TiTe2 [Cmce]; LDA; mean density of states in a window of roughly ±0.2 eV centred on E_F 0.521 states/eV per atom
GeSn8C [R3m], at 0.5 GPa; r2SCAN; mean density of states in a window of roughly ±0.2 eV centred on E_F 0.203 states/eV per atom
L12 NbRu3, +2.4% axial strain along [110] at fixed cross-section; vdW-DF; mean density of states in a window of roughly ±0.2 eV centred on E_F 1.185 states/eV per atom; ⟨v_F⟩ 4.591 10⁵ m/s
MoRu2Al6 [Fmmm], +1% (001) biaxial strain; PBEsol; mean density of states in a window of roughly ±0.2 eV centred on E_F 0.709 states/eV per atom; elastic strain energy 2.566 meV per atom; mean in-plane stress (negative in compression) 2.679 GPa
CaLaGaSi [Amm2]; PBEsol; mean density of states in a window of roughly ±0.2 eV centred on E_F 0.481 states/eV per atom; ⟨v_F⟩ 3.027 10⁵ m/s; G_VRH 35.62 GPa; aggregate Young's modulus Y (VRH) 88.51 GPa; Poisson's ratio (Voigt–Reuss–Hill average) 0.242; aggregate compressional wave velocity V_P 4.779 km s⁻¹
Mn8N [Fm-3m]; LDA (remark: doubtful: the cell isn't fully relaxed); mean density of states in a window of roughly ±0.2 eV centred on E_F 0.945 states/eV per atom; DOS spin polarization near E_F 23.28 %; maximum spin magnetic moment on a single atom 1.063 μ_B
Hf4Nb4Mo [I4/mmm], +2.4% [100] uniaxial strain; optPBE-vdW; mean density of states in a window of roughly ±0.2 eV centred on E_F 1.477 states/eV per atom
Ca3ZnO [Pm-3m], -1% biaxial strain in the (110) plane; r2SCAN; mean density of states in a window of roughly ±0.2 eV centred on E_F 0.563 states/eV per atom; elastic strain energy 1.535 meV per atom; mean in-plane stress (negative in compression) -1.139 GPa
Pd2Pb [P63/mmc], +2% (0001) biaxial strain; rSCAN (remark: doubtful: the average over energy may be far from the value at the Fermi level itself, and can even change the other way); mean density of states in a window of roughly ±0.2 eV centred on E_F 0.479 states/eV per atom
KIn6 [Pm-3m]; LDA; mean density of states in a window of roughly ±0.2 eV centred on E_F 0.426 states/eV per atom; elastic stiffness coefficient c11 53.45 GPa; elastic stiffness coefficient c12 7.56 GPa; elastic stiffness coefficient c44 -2.57 GPa
CaAlBr6 [Fm-3m]; r2SCAN; mean density of states in a window of roughly ±0.2 eV centred on E_F 0.957 states/eV per atom
Co4PtNi4 [I4/mmm]; r2SCAN; mean density of states in a window of roughly ±0.2 eV centred on E_F 0.840 states/eV per atom; DOS spin polarization near E_F -66.44 %; maximum spin magnetic moment on a single atom 1.961 μ_B